{"compound": "Al2O3 on arsenic-terminated (001) In0.5Ga0.5As", "system": "Al atom (bonded to 5 O at 1.74 to 2.19 Å; 3.9 Å into the amorphous Al2O3 from the interface) in a stack", "method": "HSE06 ΔSCF", "remark": "atoms' shifts narrowly missed their lab check; one small model of the interface; the alloy is an ordered stand-in; the frozen core made Al's shifts 12% off in test molecules", "core-level Al 2p binding-energy shift (relative to the mean line inside the amorphous Al2O3) [eV]": 0.42}
{"compound": "sapphire (Al2O3)", "system": "O(i), charge -2, atom: Al with 7 O at 1.82 to 2.36 Å, 1.9 Å from the defect", "method": "HSE06 ΔSCF on r²SCAN geometries", "remark": "such values missed their lab check, which had only other elements", "core-level Al 2p binding-energy shift (relative to the perfect crystal) [eV]": -0.54}
{"compound": "rutile SnO2", "space_group": "P42/mnm", "system": "Al on Sn's site next to Ta on Sn's site, charge 0, atom: Al with 6 O at 1.91 to 2.08 Å, part of the defect", "method": "r²SCAN ΔSCF", "remark": "such values missed their lab check, which had only other elements", "core-level Al 2p binding-energy shift (relative to Al on Sn's site at charge -1) [eV]": 0.73, "initial-state part of the Al 2p shift (relative to Al on Sn's site at charge -1) [eV]": 0.75, "final-state (screening) part of the Al 2p shift (relative to Al on Sn's site at charge -1) [eV]": -0.02}
{"compound": "a-Al2O3 on a-SiO2", "system": "Al atom (bonded to 4 O at 1.73 to 1.80 Å; 2.4 Å from the defect's centre; 0.9 Å into the amorphous Al2O3 from the interface) at interstitial H (charge +1; 0.4 Å into the amorphous Al2O3 from the interface) in a stack", "method": "r²SCAN ΔSCF on HSE06 geometries", "remark": "atoms' shifts narrowly missed their lab check; one small model of the interface; the frozen core made Al's shifts 12% off in test molecules", "core-level Al 2p binding-energy shift (relative to the mean line inside the amorphous Al2O3 without the defect) [eV]": 1.08}
{"compound": "a-ZrO2 on a-Al2O3", "system": "Al atom (bonded to 4 O at 1.82 to 2.05 Å; 1.8 Å from the defect's centre; 0.1 Å into the amorphous Al2O3 from the interface) at an O vacancy (charge 0; 0.6 Å into the amorphous ZrO2 from the interface) in a stack", "method": "r²SCAN ΔSCF on HSE06 geometries", "remark": "atoms' shifts narrowly missed their lab check; one small model of the interface; the frozen core made Al's shifts 12% off in test molecules", "core-level Al 2p binding-energy shift (relative to the same atom without the defect) [eV]": -0.76}
{"compound": "rhombohedral LaAlO3", "system": "V(O)–V(Al) complex, charge -1, atom: Al with 5 O at 1.77 to 1.87 Å, 2.1 Å from the defect", "method": "r²SCAN ΔSCF", "remark": "such values missed their lab check, which had only other elements", "core-level Al 2p binding-energy shift (relative to the perfect crystal) [eV]": 0.11, "initial-state part of the Al 2p shift (relative to the perfect crystal) [eV]": 0.15, "final-state (screening) part of the Al 2p shift (relative to the perfect crystal) [eV]": -0.04}
{"compound": "Al2O3/GaN(0001)", "system": "Al atom (bonded to 3 O at 1.78 to 1.82 Å and 1 Al at 2.58 Å; 1.8 Å from the defect's centre; 1.9 Å into the amorphous Al2O3 from the interface at the Ga face (0001) of GaN) at an O vacancy (charge 0; 2.7 Å into the amorphous Al2O3 from the interface at the Ga face (0001) of GaN) in a stack", "method": "r²SCAN ΔSCF on HSE06 geometries", "remark": "atoms' shifts narrowly missed their lab check; one small model of the interface; the glass has partly ordered; the frozen core made Al's shifts 12% off in test molecules", "core-level Al 2p binding-energy shift (relative to the mean line inside the amorphous Al2O3 without the defect) [eV]": -1.54}
{"compound": "Al2O3/Al0.25Ga0.75N(0001)", "system": "Al atom (bonded to 4 O at 1.74 to 1.79 Å; 2.2 Å from the defect's centre; 4.8 Å into the amorphous Al2O3 from the interface at the Ga face (0001) of Al0.25Ga0.75N) at an O vacancy (charge +2; 3.9 Å into the amorphous Al2O3 from the interface at the N face (000-1) of Al0.25Ga0.75N) in a stack", "method": "PBEsol ΔSCF on HSE06 geometries", "remark": "atoms' shifts narrowly missed their lab check; one small model of the interface; the glass has partly ordered; includes a wider rearrangement of the stack; atoms move off their sites; the frozen core made Al's shifts 12% off in test molecules; includes this model's interface dipole", "core-level Al 2p binding-energy shift (relative to the mean line inside the Al0.25Ga0.75N without the defect) [eV]": 1.62, "initial-state part of the Al 2p shift (relative to the mean line inside the Al0.25Ga0.75N without the defect) [eV]": 0.92, "final-state (screening) part of the Al 2p shift (relative to the mean line inside the Al0.25Ga0.75N without the defect) [eV]": 0.70}
{"compound": "a-Al2O3 on a-InGaZn4O7", "system": "Al atom (bonded to 4 O at 1.74 to 1.96 Å; 1.7 Å from the defect's centre; 3.4 Å into the amorphous Al2O3 from the interface) at an O vacancy (charge 0; 5.1 Å into the amorphous Al2O3 from the interface) in a stack", "method": "PBEsol ΔSCF on HSE06 geometries", "remark": "atoms' shifts narrowly missed their lab check; one small model of the interface; the frozen core made Al's shifts 12% off in test molecules", "core-level Al 2p binding-energy shift (relative to the mean line inside the amorphous Al2O3 without the defect) [eV]": -0.91, "initial-state part of the Al 2p shift (relative to the mean line inside the amorphous Al2O3 without the defect) [eV]": -0.28, "final-state (screening) part of the Al 2p shift (relative to the mean line inside the amorphous Al2O3 without the defect) [eV]": -0.63}
{"compound": "4H-SiC", "system": "V(C)–Al(Si) complex, 4H polytype, charge +1, on the C site with 4 Si at 1.89 Å and the Si site with 4 C at 1.88 to 1.89 Å, atom: Al with 3 C at 1.93 Å, part of the defect", "method": "PBEsol ΔSCF on r²SCAN geometries", "remark": "such values missed their lab check, which had only other elements", "core-level Al 2p binding-energy shift (relative to Al on Si's site at charge -1) [eV]": 1.52}
{"compound": "w-AlN", "system": "C(i), charge +2, atom: Al with 4 N at 1.87 to 2.18 Å, 1 C at 1.92 Å and 3 Al at 2.63 to 2.64 Å, 1.9 Å from the defect", "method": "r²SCAN ΔSCF", "remark": "such values missed their lab check, which had only other elements", "core-level Al 2p binding-energy shift (relative to the perfect crystal) [eV]": 1.09, "initial-state part of the Al 2p shift (relative to the perfect crystal) [eV]": 1.14, "final-state (screening) part of the Al 2p shift (relative to the perfect crystal) [eV]": -0.05}
{"compound": "sinoite (Si2N2O)", "system": "H(i)–Al(Si) complex, charge 0, atom: Al with 1 O at 1.70 Å and 3 N at 1.80 to 1.96 Å, part of the defect", "method": "PBEsol ΔSCF on r²SCAN geometries", "remark": "such values missed their lab check, which had only other elements", "core-level Al 2p binding-energy shift (relative to Al on Si's site at charge -1) [eV]": 1.19}
{"compound": "Ga1 In1 O4 Zn1", "space_group": "P2/m", "system": "Hf(In)–Al(Ga) complex, Ga and Zn ordered in rows, charge +1, on the In site with 6 O at 2.17 to 2.23 Å, atom: Al with 5 O at 1.81 to 2.00 Å, part of the defect", "method": "r²SCAN ΔSCF", "remark": "such values missed their lab check, which had only other elements", "core-level Al 2p binding-energy shift (relative to Al on Ga's site at charge 0) [eV]": 0.39, "initial-state part of the Al 2p shift (relative to Al on Ga's site at charge 0) [eV]": 0.39, "final-state (screening) part of the Al 2p shift (relative to Al on Ga's site at charge 0) [eV]": 0.00}
{"compound": "a-Al2O3 on a-InGaZnO4", "system": "Al atom (bonded to 5 O at 1.74 to 1.98 Å; 2.2 Å from the defect's centre; 2.9 Å into the amorphous Al2O3 from the interface) at an O vacancy (charge +2; 5.1 Å into the amorphous Al2O3 from the interface) in a stack", "method": "HSE06 ΔSCF", "remark": "atoms' shifts narrowly missed their lab check; one small model of the interface; includes a wider rearrangement of the stack; the frozen core made Al's shifts 12% off in test molecules", "core-level Al 2p binding-energy shift (relative to the mean line inside the amorphous Al2O3 without the defect) [eV]": 1.16}
{"compound": "Al2O3 layer on the 4H-SiC(0001) surface", "system": "Al atom (bonded to 5 O at 1.81 to 1.94 Å; 5.9 Å into the amorphous Al2O3 from the interface at the C face (000-1) of 4H-SiC) in a stack", "method": "HSE06 ΔSCF", "remark": "atoms' shifts narrowly missed their lab check; one small model of the interface; the frozen core made Al's shifts 12% off in test molecules", "core-level Al 2p binding-energy shift (relative to the mean line inside the amorphous Al2O3) [eV]": -0.01}
{"compound": "amorphous Al2O3 between TaN(001) electrodes with 4.8 more O per nm²", "system": "Al atom (bonded to 4 O at 1.75 to 1.79 Å; 5.0 Å into the amorphous Al2O3 from the electrode's outer plane) in a stack", "method": "PBEsol ΔSCF on r²SCAN geometries", "remark": "atoms' shifts narrowly missed their lab check; one small model of the interface; the stack has a lower, rebuilt form; the shift's zero is unsure by a few tenths of an eV; the frozen core made Al's shifts 12% off in test molecules", "core-level Al 2p binding-energy shift (relative to the mean line 3 to 5.5 Å from the metal in the amorphous Al2O3) [eV]": 0.13, "initial-state part of the Al 2p shift (relative to the mean line 3 to 5.5 Å from the metal in the amorphous Al2O3) [eV]": -0.05, "final-state (screening) part of the Al 2p shift (relative to the mean line 3 to 5.5 Å from the metal in the amorphous Al2O3) [eV]": 0.18}